DFT results

Task: estimate the r2SCAN-D4//ωB97X-D3(BJ) result for the gas-phase dissociative ionization e⁻ + SiOF(OH) → SiO(OH)⁺ + F + 2 e⁻ (remark: not checked against measurements).
Answer: thermochemical threshold energy at 0 K 15.44 eV

Q: What does B2GP-PLYP-D3(BJ)//ωB97X-D3(BJ) give for the gas-phase ion-pair formation e⁻ + Mo(MeCp)2 → Mo(MeCp)⁺ + MeCp⁻ + e⁻ (remark: not checked against measurements)?
A: The thermochemical threshold energy at 0 K is 9.54 eV.

Q: What does ωB97M-V//ωB97X-D3(BJ) give for the gas-phase ion-pair formation e⁻ + BH2(OMe) → BH(OMe)⁺ + H⁻ + e⁻ (remark: not checked against measurements)?
A: The thermochemical threshold energy at 0 K is 9.93 eV.

Task: estimate the CCSD(T)//ωB97X-D3(BJ) result for the gas-phase dissociative ionization e⁻ + SnCl3I → SnCl3⁺ + I + 2 e⁻ (remark: not checked against measurements).
Answer: thermochemical threshold energy at 0 K 11.08 eV

Task: estimate the CCSD(T)//ωB97X-D3(BJ) result for dissociative ionization of gas-phase NbCl4 by electron impact to give NbCl3⁺ + Cl + 2e⁻ (remark: not checked against measurements).
Answer: thermochemical threshold energy at 0 K 12.08 eV

Q: What does CCSD(T)//ωB97X-D3(BJ) give for dissociative ionization of gas-phase WCl2 by electron impact to give WCl⁺ + Cl + 2e⁻ (remark: not checked against measurements; a ground state's spin is unsure)?
A: The thermochemical threshold energy at 0 K is 12.39 eV.

Q: What does B2GP-PLYP-D3(BJ)//ωB97X-D3(BJ) give for the gas-phase ion-pair formation e⁻ + AlBr3(thf) → AlBr2(thf)⁺ + Br⁻ + e⁻ (thf: tetrahydrofuran) (remark: not checked against measurements)?
A: The thermochemical threshold energy at 0 K is 6.89 eV.

Task: estimate the ωB97M-V//ωB97X-D3(BJ) result for the gas-phase dissociative ionization e⁻ + Zr(NMe2)2(OH)2 → Zr(NMe2)2(OH)⁺ + OH + 2 e⁻ (remark: not checked against measurements).
Answer: thermochemical threshold energy at 0 K 10.93 eV

Q: What does B2GP-PLYP-D3(BJ)//ωB97X-D3(BJ) give for the gas-phase dissociative ionization e⁻ + WOCl4(AsH3) → WOCl4 + AsH3⁺ + 2 e⁻ (remark: not checked against measurements)?
A: The thermochemical threshold energy at 0 K is 10.17 eV.

Q: What does r2SCAN-D4//ωB97X-D3(BJ) give for the Co(CO)⁻ + SiH3 channel of dissociative attachment to Co(SiH3)(CO) in the gas phase (remark: not checked against measurements)?
A: The thermochemical threshold energy at 0 K is 1.53 eV.

Q: What does PBE0-D3(BJ)//ωB97X-D3(BJ) give for the gas-phase dissociative electron attachment e⁻ + SiH3(iBu) → SiH2(iBu)⁻ + H (remark: not checked against measurements)?
A: The thermochemical threshold energy at 0 K is 2.57 eV.

Task: estimate the r2SCAN-D4//ωB97X-D3(BJ) result for dissociative ionization of gas-phase SeOF by electron impact to give SeF⁺ + O + 2e⁻ (remark: not checked against measurements).
Answer: thermochemical threshold energy at 0 K 14.35 eV

Task: estimate the B2GP-PLYP-D3(BJ)//ωB97X-D3(BJ) result for the gas-phase ion-pair formation e⁻ + Zn(SMe) → Zn⁺ + SMe⁻ + e⁻ (remark: not checked against measurements).
Answer: thermochemical threshold energy at 0 K 8.50 eV

Q: What does PBE0-D3(BJ)//ωB97X-D3(BJ) give for the gas-phase electron-impact dissociative ionization TiCl(OH)3 + e⁻ → OH⁺ + TiCl(OH)2 + 2e⁻ (remark: not checked against measurements)?
A: The thermochemical threshold energy at 0 K is 17.28 eV.

Q: What does r2SCAN-D4//ωB97X-D3(BJ) give for dissociative ionization of gas-phase NCO by electron impact to give CN⁺ + O + 2e⁻ (parent molecule: the neutral radical of the isocyanato ligand) (remark: not checked against measurements)?
A: The thermochemical threshold energy at 0 K is 20.12 eV.

Q: What does B2GP-PLYP-D3(BJ)//ωB97X-D3(BJ) give for the gas-phase electron-impact dissociative ionization e + C2F5Cl → CF2Cl⁺ + CF3 + 2e (parent molecule: chloropentafluoroethane) (remark: this method's mean absolute error is over its lab check's limit)?
A: The thermochemical threshold energy at 0 K is 12.32 eV.

Task: estimate the PBE0-D3(BJ)//ωB97X-D3(BJ) result for the gas-phase ion-pair formation e⁻ + Rh(thd) → Rh⁺ + thd⁻ + e⁻ (thd: 2,2,6,6-tetramethyl-3,5-heptanedionato) (remark: not checked against measurements; a ground state's spin is unsure; an atom's spin-orbit lowering may be too small).
Answer: thermochemical threshold energy at 0 K 8.04 eV

Task: estimate the ωB97M-V//ωB97X-D3(BJ) result for the gas-phase dissociative electron attachment e⁻ + CuCp(SMe2) → CuCp⁻ + Me2S (remark: not checked against measurements; a structure keeps a stray imaginary mode).
Answer: thermochemical threshold energy at 0 K 0.82 eV

Task: estimate the r2SCAN-D4//ωB97X-D3(BJ) result for the gas-phase dissociative ionization e⁻ + GeCl3(OMe) → GeCl2(OMe) + Cl⁺ + 2 e⁻ (remark: not checked against measurements).
Answer: thermochemical threshold energy at 0 K 16.80 eV

Task: estimate the CCSD(T)//ωB97X-D3(BJ) result for the reaction C2F3Cl(g) + e⁻ → C2F3(g) + Cl⁻(g) (parent molecule: chlorotrifluoroethylene) (remark: not checked against measurements).
Answer: thermochemical threshold energy at 0 K 0.60 eV

Task: estimate the B2GP-PLYP-D3(BJ)//ωB97X-D3(BJ) result for the gas-phase dissociative electron attachment e⁻ + GeMe3(OSiMe3) → GeMe2(OSiMe3)⁻ + CH3 (remark: not checked against measurements).
Answer: thermochemical threshold energy at 0 K 1.74 eV

Task: estimate the r2SCAN-D4//ωB97X-D3(BJ) result for the gas-phase dissociative ionization e⁻ + Rh(NMe2)3 → Rh(NMe2)2 + NMe2⁺ + 2 e⁻ (remark: not checked against measurements; a ground state's spin is unsure; the ion is taken intact, though it has a lower isomer).
Answer: thermochemical threshold energy at 0 K 11.16 eV

Q: What does PBE0-D3(BJ)//ωB97X-D3(BJ) give for the gas-phase ion-pair formation e⁻ + Si(NH2)(OMe)2 → Si(NH2)(OMe)⁺ + OCH3⁻ + e⁻ (remark: not checked against measurements)?
A: The thermochemical threshold energy at 0 K is 9.57 eV.

Task: estimate the r2SCAN-D4//ωB97X-D3(BJ) result for the gas-phase dissociative electron attachment e⁻ + ZrCl3(NEt2) → ZrCl3⁻ + NEt2 (remark: not checked against measurements; a ground state's spin is unsure).
Answer: thermochemical threshold energy at 0 K 2.41 eV